Computed values

The complex formed by a C dopant on an O site and an Y dopant on an Al site (C_O–Y_Al) in corundum (aluminum(III) oxide) (charge -1, spin 1/2, about C1 symmetry, nucleus: Y with 5 O at 2.07 to 2.29 Å and 1 C at 2.20 Å, part of the defect, 2.2 Å from the atom with the most spin) was studied in HSE (remark: the isotropic part lacks core polarization), where its ⁸⁹Y isotropic hyperfine coupling constant equals -93.0 MHz and its anisotropic ⁸⁹Y hyperfine parameter b (A∥ = a + 2b) equals -10.9 MHz.
Within r2SCAN on HSE06 geometries, the complex formed by a Hf dopant on an Y site and a N dopant on an O site (Hf_Y–N_O) in cubic yttrium sesquioxide [Ia-3, #206] (charge +1, spin 1/2, on the Y site with 6 O at a mean 2.28 Å, about C1 symmetry, nucleus: Y with 5 O at 2.24 to 2.33 Å and 1 N at 2.40 Å, 2.4 Å from the atom with the most spin) (remark: the isotropic part lacks core polarization) is found to have a ⁸⁹Y isotropic hyperfine coupling constant of 6.47 MHz and an anisotropic ⁸⁹Y hyperfine parameter b (A∥ = a + 2b) of -0.31 MHz.
Within PBEsol on HSE06 geometries, Y on Zr's site next to a vacancy of O in HfZrO4 [Pc] (polar orthorhombic phase, Hf and Zr in alternate (001) planes, charge 0, spin 1/2, on the O site with 1 Hf and 2 Zr at a mean 2.11 Å, about C1 symmetry, nucleus: Y with 7 O at 2.20 to 3.00 Å, part of the defect, 3.82 Å from the atom with the most spin) (remark: the isotropic part lacks core polarization) is found to have a ⁸⁹Y isotropic hyperfine coupling constant of -70.2 MHz and an anisotropic ⁸⁹Y hyperfine parameter b (A∥ = a + 2b) of -5.84 MHz.